Simulation summary

* CH$_{3}$C(CH)O(ads) → CH$_{3}$CCH(ads) + O(ads) on TiN(100) with mixed N/Ti termination: rev-vdW-DF2 (remark: this method missed its lab check) activation energy (E$_{a}$) relative to the adsorbed reactant state 1.57 eV
* Co(CH$_{2}$CCH$_{2}$)(CO)* → Co(CH$_{2}$CCH$_{2}$)* + CO* on Co(0001): RPBE//rev-vdW-DF2 activation energy (E$_{a}$) relative to the adsorbed reactant state 0.33 eV
* the reaction CH3CHCHC* → CH2CHCHC* + H* on Ni(111): RPBE//rev-vdW-DF2 activation energy (E$_{a}$) relative to the adsorbed reactant state 0.62 eV
* Al(N(CH$_{3}$)$_{2}$)Cl* → AlCl* + N(CH$_{3}$)$_{2}$* on the Al/Ni-terminated NiAl(110) surface: optB88-vdW//rev-vdW-DF2 (remark: the same calculation in rev-vdW-DF2 missed its lab check) activation energy (E$_{a}$) relative to the adsorbed reactant state 1.05 eV
* acac* → CH$_{3}$C(O)CHC(CH$_{2}$)O* + H* step on the Ni/Si-terminated (111) facet of NiSi, acac: acetylacetonate: rev-vdW-DF2 (remark: this method missed its lab check) activation energy (E$_{a}$) relative to the adsorbed reactant state 0.78 eV
* CH$_{3}$N(CH$_{2}$)CH$_{3}$(ads) → CH$_{3}$N(CH$_{2}$)CH$_{2}$(ads) + H(ads) on RhAl(110) with mixed Al/Rh termination: rev-vdW-DF2 (remark: this method missed its lab check) activation energy (E$_{a}$) relative to the adsorbed reactant state 0.74 eV
* the reaction AlH(CH3)Cl* → AlH(CH3)* + Cl* on Al/Co-terminated CoAl(110): r2SCAN+rVV10//rev-vdW-DF2 (remark: the same calculation in rev-vdW-DF2 missed its lab check; the slab's lower magnetic state isn't used; the top lies below the separated reactants or products) activation energy (E$_{a}$) relative to the adsorbed reactant state -0.01 eV, E$_{TS}$ − E(gas-phase reactant) -3.05 eV
* *CH$_{3}$NH → *CH$_{3}$N + *H over Ir(111): RPBE//rev-vdW-DF2 activation energy (E$_{a}$) relative to the adsorbed reactant state 0.97 eV
* *CH$_{2}$CC → *CHCC + *H over W(110): RPBE//rev-vdW-DF2 activation energy (E$_{a}$) relative to the adsorbed reactant state 0.94 eV
* the reaction RhCl(CO)* → Rh(CO)* + Cl* on Si-terminated MnP-type RhSi(011) (axes b < a < c): RPBE//rev-vdW-DF2 activation energy (E$_{a}$) relative to the adsorbed reactant state 0.28 eV
* CHCHC(CCH)CHC* → CHCC(CH)CHC* + CH* on Ru(10-15): r2SCAN+rVV10//rev-vdW-DF2 (remark: the same calculation in rev-vdW-DF2 missed its lab check) activation energy (E$_{a}$) relative to the adsorbed reactant state 1.19 eV
* the reaction SiH2Cl2* → SiH2Cl* + Cl* on Si-terminated C54-TiSi2(111) precovered with 8.8 Si per nm², 1.36 nm² cell: rev-vdW-DF2 (remark: this method missed its lab check on clean surfaces' barriers) activation energy (E$_{a}$) relative to the adsorbed reactant state 0.80 eV, E$_{TS}$ − E(separately adsorbed products) 1.22 eV, E$_{TS}$ − E(gas-phase reactant) 0.44 eV
* H$_{2}$(ads) → 2 H(ads) on acac-covered Rh(111) (2.5 ligands nm⁻²), 1.57 nm² cell, acac: acetylacetonate: RPBE//rev-vdW-DF2 activation energy (E$_{a}$) relative to the adsorbed reactant state 0.05 eV, E$_{TS}$ − E(separately adsorbed products) 0.66 eV, E$_{TS}$ − E(gas-phase reactant) 0.02 eV
* CH$_{3}$NH$_{2}$(ads) → CH$_{2}$NH$_{2}$(ads) + H(ads) on TiSi(210) (Si termination, b < c < a setting): RPBE//rev-vdW-DF2 activation energy (E$_{a}$) relative to the adsorbed reactant state 1.44 eV, E$_{TS}$ − E(gas-phase reactant) 0.66 eV
* MoO$_{2}$N* → MoO$_{2}$* + N* on the Mo/N-terminated β-Mo$_{2}$N(001) surface: rev-vdW-DF2 (remark: this method missed its lab check) activation energy (E$_{a}$) relative to the adsorbed reactant state 0.87 eV
* CH$_{3}$OH* fragmentation step giving CH$_{3}$* + OH* on a θ-CuAl$_{2}$(001) slab terminated by Al: optB88-vdW//rev-vdW-DF2 (remark: the same calculation in rev-vdW-DF2 missed its lab check) activation energy (E$_{a}$) relative to the adsorbed reactant state 1.04 eV, E$_{TS}$ − E(gas-phase reactant) 0.21 eV
* AlH$_{3}$(N(CH$_{3}$)$_{3}$)(ads) → AlH$_{2}$(N(CH$_{3}$)$_{3}$)(ads) + H(ads) on Al$_{3}$Ta(110) (Al-terminated): r2SCAN+rVV10//rev-vdW-DF2 (remark: the same calculation in rev-vdW-DF2 missed its lab check; the saddle is mainly another motion than the bond's breaking; the top lies below the separated reactants or products) activation energy (E$_{a}$) relative to the adsorbed reactant state 0.12 eV, E$_{TS}$ − E(gas-phase reactant) -1.71 eV
* reaction Ta((CH3)3CN)(N(CH3)2)3* → Ta((CH3)3CN)(CH3NCH2)(N(CH3)2)2* + H* on N-terminated ε-TaN(10-11): rev-vdW-DF2 (remark: this method missed its lab check) activation energy (E$_{a}$) relative to the adsorbed reactant state 0.29 eV, E$_{TS}$ − E(gas-phase reactant) -3.74 eV
* surface reaction Al(CH$_{3}$CH(CH$_{2}$)CH$_{3}$)I2(ads) → Al(CH$_{3}$CH(CH$_{2}$)CH$_{3}$)I(ads) + I(ads) on Al$_{3}$Sc(111) with Al/Sc termination: RPBE//rev-vdW-DF2 activation energy (E$_{a}$) relative to the adsorbed reactant state 0.10 eV, E$_{TS}$ − E(gas-phase reactant) -0.87 eV
* the reaction MoO(C6H6)* → Mo(C6H6)* + O* on Mo(110) precovered with 10.7 O per nm², 1.12 nm² cell: r2SCAN+rVV10//rev-vdW-DF2 (remark: the same calculation in rev-vdW-DF2 missed its lab check on clean surfaces' barriers; the layer rearranges into a higher form than its reference, and a lower one may exist; the layer has a lower arrangement that the search missed; the barrier may be far too high, as the path may not begin at the reactant's lowest pose; only an estimate, as no saddle converged) activation energy (E$_{a}$) relative to the adsorbed reactant state 1.75 eV
* elementary step *SiI$_{3}$OCH(CH$_{2}$N(CH$_{3}$)$_{2}$)(CH$_{3}$) → *SiI$_{2}$OCH(CH$_{2}$N(CH$_{3}$)$_{2}$)(CH$_{3}$) + *I over NiSi$_{2}$(111) (Si-terminated): optB88-vdW//rev-vdW-DF2 (remark: the same calculation in rev-vdW-DF2 missed its lab check) activation energy (E$_{a}$) relative to the adsorbed reactant state 0.21 eV, E$_{TS}$ − E(gas-phase reactant) -1.32 eV
* the reaction COOH* → CO* + OH* on Al-terminated Al3Ti(110): RPBE//rev-vdW-DF2 activation energy (E$_{a}$) relative to the adsorbed reactant state 0.60 eV
* *SiF$_{2}$N(CH$_{3}$)$_{2}$ → *N(CH$_{3}$)$_{2}$ + *SiF$_{2}$ on the Si-terminated (112) facet of tetragonal-phase MoSi$_{2}$: r2SCAN+rVV10//rev-vdW-DF2 (remark: the same calculation in rev-vdW-DF2 missed its lab check) activation energy (E$_{a}$) relative to the adsorbed reactant state 0.82 eV
* surface reaction HCHO* → HCO* + H* on the Si-terminated PtSi(011) surface (axes b < a < c): optB88-vdW//rev-vdW-DF2 (remark: the same calculation in rev-vdW-DF2 missed its lab check) activation energy (E$_{a}$) relative to the adsorbed reactant state 1.51 eV, E$_{TS}$ − E(gas-phase reactant) -0.51 eV
* *CH$_{3}$N(CH)CH$_{2}$ → *CH$_{3}$NCH$_{2}$ + *CH on the Al-terminated (100) facet of RuAl: optB88-vdW//rev-vdW-DF2 (remark: the same calculation in rev-vdW-DF2 missed its lab check) activation energy (E$_{a}$) relative to the adsorbed reactant state 0.95 eV
* dissociation of adsorbed CH$_{3}$NH$_{2}$ into CH$_{2}$NH$_{2}$* and H* on Si-terminated Mo$_{3}$Si(110): optB88-vdW//rev-vdW-DF2 (remark: the same calculation in rev-vdW-DF2 missed its lab check) activation energy (E$_{a}$) relative to the adsorbed reactant state 1.55 eV, E$_{TS}$ − E(gas-phase reactant) 0.25 eV
* the reaction SiCl3F* → SiCl2F* + Cl* on Co/Si-terminated CoSi(100): r2SCAN+rVV10//rev-vdW-DF2 (remark: the same calculation in rev-vdW-DF2 missed its lab check; DFT didn't follow the whole path; the slab's lower magnetic state isn't used) activation energy (E$_{a}$) relative to the adsorbed reactant state 0.34 eV, E$_{TS}$ − E(gas-phase reactant) -0.37 eV
* reaction Ir(EtCp)(cod)* → Ir(cyclo[CCH2CH2CHCHCH2CH2CH])(EtCp)* + H* on Si-terminated IrSi(011) (axes b < a < c), cod: 1,5-cyclooctadiene: rev-vdW-DF2 (remark: this method missed its lab check; the barrier may be too low, as DFT didn't follow the whole path; the barrier may be far too high, as the path may not begin at the reactant's lowest pose) activation energy (E$_{a}$) relative to the adsorbed reactant state 0.32 eV, E$_{TS}$ − E(gas-phase reactant) -1.06 eV